Q: What does r²SCAN and r²SCAN+rVV10 give for BaSrTeSe (R3m)?
A: The static dielectric constant κ is 11.0.

Task: estimate the r²SCAN and r²SCAN+rVV10 result for RbTbZnTe3 (Cmcm).
Answer: static dielectric constant κ 12.0

Q: What does r²SCAN and r²SCAN+rVV10 give for Ga2Te2Se (Cc)?
A: The static dielectric constant κ is 13.0.

Task: estimate the DFT-r2SCAN result for α-magnesium dihydride.
Answer: static dielectric constant κ 9.3

Q: What does DFT-r2SCAN give for Sr2SnO4 (distrontium stannate) (Cmce)?
A: The static dielectric constant κ is 17.9.

Q: What does r²SCAN and r²SCAN+rVV10 give for K3BAs2 (C2/c)?
A: The static dielectric constant κ is 8.2.

Q: What does DFT-r2SCAN give for SrGeS2 (Pm)?
A: The static dielectric constant κ is 22.8.

Task: estimate the r²SCAN+U and HSE06 result for CaCrP2O7 (P-1).
Answer: static dielectric constant κ 7.6

Q: What does DFT-r2SCAN give for AuIrS2 (R-3m)?
A: The static dielectric constant κ is 11.1.

Task: estimate the r²SCAN+U and HSE06 result for LaNiO2(O2) (P-1).
Answer: static dielectric constant κ 14.8

Q: What does DFT-r2SCAN give for Y3Ga5O12 (Ia-3d)?
A: The static dielectric constant κ is 12.5.
Experimentally, Y3Ga5O12 (Ia-3d) has a static permittivity of 11.56 (ceramic, microwave frequency).

Task: estimate the DFT-r2SCAN result for Na2PdC2 (P-3m1).
Answer: static dielectric constant κ 10.6

Q: What does DFT-r2SCAN give for alpha-potassium acid fluoride?
A: The static dielectric constant κ is 6.1.

Task: estimate the DFT-r2SCAN result for YSiBO5 (P31).
Answer: static dielectric constant κ 11.3

Task: estimate the DFT-r2SCAN result for Ca3InN3 (Cmcm).
Answer: static dielectric constant κ 17.5

Q: What does r²SCAN+U and HSE06 give for CsMnCl3·2H2O (Pcca)?
A: The static dielectric constant κ is 6.8.